Simulation summary

NaYbFeO3 in C2/m | HSE06 hybrid DFT | largest sphere-integrated Fe moment magnitude 3.40 Bohr magnetons | largest sphere-integrated Yb moment magnitude 0.98 Bohr magnetons | largest sphere-integrated O moment magnitude 0.11 Bohr magnetons
NiTh(PO4)2 in P-3m1 | HSE06 hybrid DFT | largest sphere-integrated Ni moment magnitude 1.76 Bohr magnetons
RbCu2ThCl8 in P-1 | HSE06 hybrid DFT | largest sphere-integrated Cu moment magnitude 0.34 Bohr magnetons | largest sphere-integrated Cl moment magnitude 0.10 Bohr magnetons
RbAgRu2O8 in C2/m | HSE06 hybrid DFT | largest sphere-integrated Ru moment magnitude 0.39 Bohr magnetons | largest sphere-integrated O moment magnitude 0.12 Bohr magnetons
ZnCo3Fe8O16 in P-4m2 | HSE06 hybrid DFT | largest sphere-integrated Fe moment magnitude 4.05 Bohr magnetons | largest sphere-integrated Co moment magnitude 2.46 Bohr magnetons | largest sphere-integrated O moment magnitude 0.30 Bohr magnetons
NH4NiPO4·6H2O in Pmn21 | HSE06 hybrid DFT | largest sphere-integrated Ni moment magnitude 1.75 Bohr magnetons
Ba2HTeO6 in P1 | HSE06 hybrid DFT | largest sphere-integrated O moment magnitude 0.48 Bohr magnetons
CeMoO4Br in Pc | HSE06 hybrid DFT | largest sphere-integrated Ce moment magnitude 0.95 Bohr magnetons
Rb6CeCl8 in Fm-3m | HSE06 hybrid DFT | largest sphere-integrated Ce moment magnitude 1.35 Bohr magnetons
FeInF6 in R-3 | HSE06 hybrid DFT | largest sphere-integrated Fe moment magnitude 4.15 Bohr magnetons
Cs2CrBr2Cl4 in Fmmm | HSE06 hybrid DFT | largest sphere-integrated Cr moment magnitude 2.68 Bohr magnetons | largest sphere-integrated Br moment magnitude 0.27 Bohr magnetons
NiSbO2Cl in P21/m | HSE06 hybrid DFT | largest sphere-integrated Ni moment magnitude 1.69 Bohr magnetons
Li2FeCrO4 in P-1 | HSE06 hybrid DFT | largest sphere-integrated Fe moment magnitude 4.02 Bohr magnetons | largest sphere-integrated Cr moment magnitude 2.46 Bohr magnetons | largest sphere-integrated O moment magnitude 0.21 Bohr magnetons
Ba4Sr2La2Co4O15 in Cc | HSE06 hybrid DFT | largest sphere-integrated Co moment magnitude 2.93 Bohr magnetons | largest sphere-integrated O moment magnitude 0.25 Bohr magnetons
LiV2O5 in Pmn21 | HSE06 hybrid DFT | largest sphere-integrated V moment magnitude 0.68 Bohr magnetons
ZnNiGeO4 in P4122 | HSE06 hybrid DFT | largest sphere-integrated Ni moment magnitude 1.71 Bohr magnetons
NaTl3Cu4Te2O12 in C2/m | HSE06 hybrid DFT | largest sphere-integrated Cu moment magnitude 0.73 Bohr magnetons | largest sphere-integrated O moment magnitude 0.13 Bohr magnetons
BaRhF6 in Fm-3m | HSE06 hybrid DFT | largest sphere-integrated Rh moment magnitude 0.62 Bohr magnetons
rhombohedral FeF3 in R-3c | HSE06 hybrid DFT | largest sphere-integrated Fe moment magnitude 4.12 Bohr magnetons [lab value: ordered moment 4.45 μB (rhombohedral, for Fe, neutron diffraction)]
La2MoO5 in P4/m | HSE06 hybrid DFT | largest sphere-integrated Mo moment magnitude 0.45 Bohr magnetons
Na3Ce2Cl8 in C2/m | HSE06 hybrid DFT | largest sphere-integrated Ce moment magnitude 1.34 Bohr magnetons
Ba2YWO6 in R-3m | HSE06 hybrid DFT | largest sphere-integrated W moment magnitude 0.41 Bohr magnetons
Ca2YbCu2O4Cl2 in I4/mmm | HSE06 hybrid DFT | largest sphere-integrated Yb moment magnitude 0.92 Bohr magnetons | largest sphere-integrated Cu moment magnitude 0.46 Bohr magnetons
K4Ag3O6 in C2/m | HSE06 hybrid DFT | largest sphere-integrated Ag moment magnitude 0.22 Bohr magnetons | largest sphere-integrated O moment magnitude 0.16 Bohr magnetons
K2Ag3Br8 in C2/m | HSE06 hybrid DFT | largest sphere-integrated Ag moment magnitude 0.25 Bohr magnetons | largest sphere-integrated Br moment magnitude 0.20 Bohr magnetons
MgMn4O8 in Pc | HSE06 hybrid DFT | largest sphere-integrated Mn moment magnitude 3.35 Bohr magnetons | largest sphere-integrated O moment magnitude 0.10 Bohr magnetons
Ni9Sn2Ge in P4/mmm | HSE06 hybrid DFT | largest sphere-integrated Ni moment magnitude 0.79 Bohr magnetons
KLiMnBr6 in P312 | HSE06 hybrid DFT | largest sphere-integrated Mn moment magnitude 3.57 Bohr magnetons
Ba5Pt2O9(O2) in C2/c | HSE06 hybrid DFT | largest sphere-integrated Pt moment magnitude 0.32 Bohr magnetons | largest sphere-integrated O moment magnitude 0.21 Bohr magnetons
FrCuInF6 in Imma | HSE06 hybrid DFT | largest sphere-integrated Cu moment magnitude 0.83 Bohr magnetons
Sr3Al2NbO9 in P-3m1 | HSE06 hybrid DFT | largest sphere-integrated O moment magnitude 0.26 Bohr magnetons
Ag2BiF6 in C2/m | HSE06 hybrid DFT | largest sphere-integrated Ag moment magnitude 0.33 Bohr magnetons | largest sphere-integrated F moment magnitude 0.11 Bohr magnetons